* Ag2Zn (space group I4/mmm), -1.2% biaxial strain in the (100) plane: MACE-MPA-0 (machine-learned potential) E_strain 1.462 meV atom⁻¹, average in-plane normal stress (+ tensile, − compressive) -1.210 GPa
* Al4GaN2P3 (space group I-4m2, no. 119), under biaxial strain of +1.6% in the (001) plane: PET-OMat-S (machine-learned potential) E_strain 3.654 meV atom⁻¹, average in-plane normal stress (+ tensile, − compressive) 2.342 GPa
* Ag4NaBr5 (space group I4/mmm, no. 139), under biaxial strain of -1.6% in the (001) plane: r²SCAN E_strain 2.674 meV atom⁻¹, average in-plane normal stress (+ tensile, − compressive) -1.147 GPa
* Ga3InN4 (space group P-43m, no. 215), +2% axial strain in the [110] direction: LDA E_strain 3.409 meV atom⁻¹, uniaxial stress (tension positive) 4.618 GPa